Simulation summary

Sc3P2Bi in P63/mmc, neutral Sc vacancy (3-fold site), 36-atom cell; DFT (r2SCAN); DOS near EF (about ±0.4 eV) 0.321 states/eV per atom
CoNi2Cu3Al6 in Cmmm; MACE-MPA-0 (machine-learned potential); G_VRH 54.14 GPa; polycrystalline Young's modulus (Hill) 145.2 GPa; VRH Poisson's ratio 0.341